Formula; Space group; System; measured; Method; Result
BiBa3O6; P21/c, No. 14; -; -; DFT (r2SCAN); "density 6.47 g/cm³; energy relative to competing phases 70 meV per atom; cohesive energy per atom 4.68 eV atom⁻¹; electronic DOS g(EF) 0.39 per eV per atom"
Ga3Mg3N5; P-1, No. 2; -; -; DFT (r2SCAN); "density 4.49 g/cm³; energy relative to competing phases 181 meV per atom; cohesive energy per atom 4.01 eV atom⁻¹"
Mo2Nb2Ta; I4/mmm, No. 139; -; -; DFT (r2SCAN); "density 10.97 g/cm³; energy relative to competing phases -6 meV per atom; cohesive energy per atom 6.56 eV atom⁻¹; electronic DOS g(EF) 0.68 per eV per atom"
La3CsO5; Pnma, No. 62; -; -; DFT (r2SCAN); "density 5.46 g/cm³; energy relative to competing phases 51 meV per atom; cohesive energy per atom 6.20 eV atom⁻¹"
Ga3Co4Nb; Im-3m, No. 229; -; -; DFT (r2SCAN); "density 8.89 g/cm³; energy relative to competing phases 80 meV per atom; cohesive energy per atom 4.42 eV atom⁻¹; electronic DOS g(EF) 0.35 per eV per atom"
ZnCu2SiO4; Pc, No. 7; -; -; DFT (r2SCAN); "density 5.29 g/cm³; energy relative to competing phases 148 meV per atom; cohesive energy per atom 4.76 eV atom⁻¹"
In15Cd8RuGe8As32; I-4, No. 82; -; -; r2SCAN+rVV10; "density 5.62 g/cm³; energy relative to competing phases 44 meV per atom; cohesive energy per atom 3.14 eV atom⁻¹; electronic DOS g(EF) 0.12 per eV per atom"
TlS; R-3m, No. 166; -; TlS (tetragonal, I4/mcm): density 7.61 g/cm³; DFT (r2SCAN); "density 7.76 g/cm³; energy relative to competing phases 26 meV per atom; cohesive energy per atom 2.82 eV atom⁻¹; electronic DOS g(EF) 0.05 per eV per atom"
HfNi16Si15O48; P1, No. 1; -; -; r2SCAN+U; "density 4.57 g/cm³; energy relative to competing phases 40 meV per atom"
Cu7Ge; Fm-3m, No. 225; -; -; DFT (LDA); "density 9.50 g/cm³; energy relative to competing phases 3 meV per atom; electronic DOS g(EF) 0.25 per eV per atom"
cubic double perovskite ReCrSr2O6; -; -; -; DFT (r2SCAN); "density 7.11 g/cm³; energy relative to competing phases -27 meV per atom; cohesive energy per atom 5.77 eV atom⁻¹; electronic DOS g(EF) 0.26 per eV per atom"
Al5Co6Fe; Cmmm, No. 65; -; -; DFT (r2SCAN); "density 6.62 g/cm³; energy relative to competing phases 31 meV per atom; cohesive energy per atom 4.70 eV atom⁻¹; electronic DOS g(EF) 0.31 per eV per atom"
Zn2CaAs2; P-3m1, No. 164; -; density 5.06 g/cm³ (CaAl2Si2 type, X-ray density, X-ray diffraction); r2SCAN+rVV10; "density 5.19 g/cm³; energy relative to competing phases -95 meV per atom; cohesive energy per atom 3.14 eV atom⁻¹"
SnHfO4; Pmn21, No. 31; spin-unpolarized; -; DFT (r2SCAN); "density 8.10 g/cm³; cohesive energy per atom 6.31 eV atom⁻¹"
W3Na2O9; P-3m1, No. 164; -; -; DFT (r2SCAN); "density 7.21 g/cm³; energy relative to competing phases -1 meV per atom; cohesive energy per atom 6.02 eV atom⁻¹; electronic DOS g(EF) 0.16 per eV per atom"
Li3CoFe2O6; C2/m; -; -; DFT (r2SCAN); "density 4.58 g/cm³; cohesive energy per atom 4.80 eV atom⁻¹"
Ga2Sr3O6; R-3, No. 148; -; -; DFT (r2SCAN); "density 4.63 g/cm³; energy relative to competing phases 46 meV per atom; cohesive energy per atom 5.15 eV atom⁻¹"
Ba3AlO5; Pnma; -; -; DFT (r2SCAN); "density 5.57 g/cm³; energy relative to competing phases 43 meV per atom; cohesive energy per atom 5.50 eV atom⁻¹"
Pd72MgSi23; P1, No. 1; -; -; DFT (r2SCAN); "density 9.92 g/cm³; energy relative to competing phases 7 meV per atom; cohesive energy per atom 4.81 eV atom⁻¹; electronic DOS g(EF) 0.22 per eV per atom"
Mn4Y8Ba5O21; I4/m, No. 87; -; -; r2SCAN+U; "density 5.86 g/cm³; energy relative to competing phases -1 meV per atom"
In2Te3; P-3m1, No. 164; -; "In2Te3 (F-43m): cohesive energy 2.72 eV per atom (heats of formation); In2Te3 (cubic, F-43m): density 5.75 g/cm³ (298 K)"; r2SCAN+rVV10; "density 6.46 g/cm³; energy relative to competing phases 63 meV per atom; cohesive energy per atom 2.92 eV atom⁻¹; electronic DOS g(EF) 0.37 per eV per atom"
SnIrZr; P-62m, No. 189; -; -; DFT (r2SCAN); "density 11.54 g/cm³; energy relative to competing phases 18 meV per atom; cohesive energy per atom 6.14 eV atom⁻¹; electronic DOS g(EF) 0.15 per eV per atom"
Pt4Fe5; I4/mmm, No. 139; -; -; DFT (r2SCAN); "density 14.18 g/cm³; energy relative to competing phases 61 meV per atom; cohesive energy per atom 5.37 eV atom⁻¹; electronic DOS g(EF) 0.59 per eV per atom"
delafossite RhCuO2; -; -; -; DFT (r2SCAN); "density 7.04 g/cm³; energy relative to competing phases -36 meV per atom; cohesive energy per atom 4.56 eV atom⁻¹"
IrNaB; Fmmm, No. 69; -; -; DFT (r2SCAN); "density 8.53 g/cm³; energy relative to competing phases 44 meV per atom; electronic DOS g(EF) 0.32 per eV per atom"
Y6BiS3; P21/m; -; -; DFT (r2SCAN); "density 5.41 g/cm³; energy relative to competing phases 65 meV per atom; cohesive energy per atom 5.12 eV atom⁻¹; electronic DOS g(EF) 0.55 per eV per atom"
CoFe4SiB2; I4/mcm, No. 140; -; -; DFT (r2SCAN); "density 7.11 g/cm³; energy relative to competing phases 82 meV per atom; cohesive energy per atom 5.28 eV atom⁻¹; electronic DOS g(EF) 0.73 per eV per atom"
Zn4Cr3Sb(P2O7)4; P1; -; -; r2SCAN+U; "density 4.07 g/cm³; energy relative to competing phases 83 meV per atom"
Nb5Te2; I4/mmm, No. 139; -; -; r2SCAN+rVV10; "density 8.07 g/cm³; energy relative to competing phases 18 meV per atom; cohesive energy per atom 5.79 eV atom⁻¹; electronic DOS g(EF) 0.89 per eV per atom"
SnZr2Er; Cmcm, No. 63; -; -; DFT (r2SCAN); "density 7.69 g/cm³; energy relative to competing phases -6 meV per atom; electronic DOS g(EF) 0.42 per eV per atom"
AlZnAg2; Pmm2, No. 25; -; -; DFT (r2SCAN); "density 7.97 g/cm³; energy relative to competing phases 27 meV per atom; cohesive energy per atom 2.72 eV atom⁻¹; electronic DOS g(EF) 0.26 per eV per atom"
ZrGa8Ge3Br32; C2/m, No. 12; -; -; rev-vdW-DF2; "density 4.01 g/cm³; energy relative to competing phases 49 meV per atom"